Calculated properties

| crystal | space group | method | result |
|---|---|---|---|
| C26H40P2 | P-1 | r²SCAN+rVV10 shifted to the HSE06 gap | energy at which direct absorption first reaches 1 per micrometre 4.50 eV; computed absorption onset energy minus bandgap 0.03 eV; energy at which direct absorption first reaches 10 per micrometre 4.66 eV; linear absorption coefficient (direct transitions, 589 nm) 0.00 per μm; limiting efficiency of a 0.5-micrometre-thick solar cell based on the direct absorption spectrum 0.0 % |
| Li$_{5}$Mn$_{6}$O$_{12}$ | No. 1 | r²SCAN+U shifted to the HSE06 gap | n (λ = 589 nm, E at 53° to b) 1.96; refractive index at 589 nm for light polarized at 37° to a 2.20; principal index of refraction at λ = 589 nm with vibration direction 44° from c 2.40 |
| Y$_{5}$Pd$_{2}$In$_{4}$ | No. 55 | r2SCAN meta-GGA | intraband plasma frequency 2.81 eV; square root of the mean-square Fermi velocity 3.50 ×10⁵ m/s; ρλ 24.2 ×10⁻¹⁶ Ω m²; lowest Drude plasma frequency 1.75 eV; max. plasma freq. 3.91 eV; resistivity × MFP along the best axis 14.8 ×10⁻¹⁶ Ω m² |
| Th2PuSe3 | P-3m1 | r²SCAN+rVV10 | NN Pu–Se separation 2.93 Å; NN Th–Se separation 2.95 Å |
| Rb$_{2}$KGa$_{3}$F$_{12}$ | No. 166 | r2SCAN meta-GGA | K quadrupolar coupling magnitude 3.41 MHz; highest zero-field quadrupole resonance frequency of the K nuclei 1.70 MHz; zz component of the Ga electric-field-gradient tensor in its principal axis system -9.98 ×10²¹ V/m²; Ga-site field-gradient asymmetry parameter 0.04; Ga quadrupolar coupling magnitude 41.3 MHz; highest zero-field quadrupole resonance frequency of the Ga nuclei 20.6 MHz |
| dicalcium magnesium disilicate | No. 113 | r2SCAN meta-GGA | hole effective mass in the ab plane 21 m₀; m$_{h}$* along c 1.6 m₀ |
| Er$_{11}$In$_{6}$Ge$_{4}$ | No. 139 | r2SCAN meta-GGA | erbium 5d occupation number per atom 2.0; E$_{F}$-referenced center of mass of the occupied Er 5d partial DOS -1.89 eV; indium 5s occupation number per atom 1.1; E$_{F}$-referenced center of mass of the occupied In 5s partial DOS -5.62 eV; indium 5p occupation number per atom 2.4; E$_{F}$-referenced center of mass of the occupied In 5p partial DOS -2.06 eV |
| MgCdZn$_{2}$Se$_{4}$ | No. 121 | r²SCAN + spin-orbit coupling | r2SCAN E$_{g}$ w/ SOC 1.84 eV |
| Ti$_{2}$Pt$_{3}$Zn$_{2}$ | No. 166 | r2SCAN meta-GGA | wavelength of the dip in reflectivity 390 nm; R$_{min}$ at the reflectivity dip 43 % |
| HfTi$_{3}$Ru$_{4}$ | No. 47 | r2SCAN meta-GGA | ρλ along the worst axis 18.1 ×10⁻¹⁶ Ω m² |
| Sc$_{6}$O$_{5}$N | No. 12 | r2SCAN meta-GGA | unscreened intraband plasma energy 5.24 eV; lowest unscreened intraband plasma energy over electric-field directions 4.61 eV; lowest bulk plasmon energy 3.66 eV; width of the transparent window on the high-energy side of the plasmon 1.45 eV; negative of the ratio of the real to the imaginary part of the permittivity at 633 nm 4.5; solar absorptance of an opaque sample 15 % |
| C$_{18}$H$_{28}$Br$_{2}$ | No. 2 | HSE06 hybrid DFT | computed E$_{gap}$ 5.0 eV |
| Ti$_{3}$Ni$_{4}$Al$_{2}$ | No. 164 | r2SCAN meta-GGA | average volume of titanium atoms by Bader partitioning 10.2 Å³; average volume of nickel atoms by Bader partitioning 17.2 Å³; average volume of aluminum atoms by Bader partitioning 8.6 Å³ |
| K3Na2ReO6 | C2/m | r2SCAN meta-GGA | splitting of the top two valence bands 0.00 eV |
| Zr$_{2}$TiNiPd$_{3}$As$_{4}$ | No. 6 | r2SCAN meta-GGA | zz component of the Ti electric-field-gradient tensor in its principal axis system -2.37 ×10²¹ V/m²; Ti-site field-gradient asymmetry parameter 0.47; Ti quadrupolar coupling magnitude 14.1 MHz; highest zero-field quadrupole resonance frequency of the Ti nuclei 2.96 MHz; zz component of the Ni electric-field-gradient tensor in its principal axis system -1.76 ×10²¹ V/m²; Ni-site field-gradient asymmetry parameter 0.50 |
| C$_{7}$H$_{6}$ClNO$_{4}$S | No. 2 | r²SCAN+rVV10 | electron band mass 8.80 m₀ |